Computed values

When In5P3As2 (I-4m2) is calculated with GFN1-xTB (tight binding) (remark: without LO-TO splitting), the highest phonon wavenumber at q = 0 (without LO–TO splitting) is 349 1/cm. When In2MgP2 (R-3m) is calculated with PET-OMat-S (machine-learned potential) (remark: without LO-TO splitting), the highest phonon wavenumber at q = 0 (without LO–TO splitting) is 265 1/cm. When CdI2-type VI2 (+3% uniaxial strain along [1-100]) is calculated with MACE-MPA-0+D3(BJ) (machine-learned potential) (remark: without LO-TO splitting), the highest phonon wavenumber at q = 0 (without LO–TO splitting) is 211 1/cm. We ran PBEsol on LaFrO2 (P6_3/mmc) (on the lattice of FrYO2) (remark: without LO-TO splitting) and found that its highest phonon wavenumber at q = 0 (without LO–TO splitting) is 484 1/cm. When InPbCsCl6 (P312) (-2.4% uniaxial strain along [11-20]) is calculated with MACE-MPA-0 (machine-learned potential) (remark: without LO-TO splitting), the highest phonon wavenumber at q = 0 (without LO–TO splitting) is 253 1/cm. We ran PBEsol on Ga8PAs7 (R3m) (remark: without LO-TO splitting) and found that its highest phonon wavenumber at q = 0 (without LO–TO splitting) is 359 1/cm. When MoWTaNb (Cmm2) is calculated with PET-OMat-S (machine-learned potential) (remark: without LO-TO splitting), the highest phonon wavenumber at q = 0 (without LO–TO splitting) is 219 1/cm. When Zn2Mg3O5 (I4/mmm) (at 3 GPa) is calculated with PBEsol (remark: without LO-TO splitting), the highest phonon wavenumber at q = 0 (without LO–TO splitting) is 619 1/cm. When Ga5As4Sb (R3m) is calculated with BEEF-vdW (remark: without LO-TO splitting), the highest phonon wavenumber at q = 0 (without LO–TO splitting) is 251 1/cm. When Zn4Hg2TeSSe4 (C2) (+1.2% shear strain between [100] and [010]) is calculated with Stillinger-Weber (force field) (remark: without LO-TO splitting), the highest phonon wavenumber at q = 0 (without LO–TO splitting) is 410 1/cm. We ran PET-OMAD-S (machine-learned potential) on Ga3Rh2RuSc3 (P-62m) (remark: without LO-TO splitting) and found that its highest phonon wavenumber at q = 0 (without LO–TO splitting) is 259 1/cm. When Pb6S2Se3Te (P2/m) is calculated with PBEsol (remark: without LO-TO splitting), the highest phonon wavenumber at q = 0 (without LO–TO splitting) is 205 1/cm.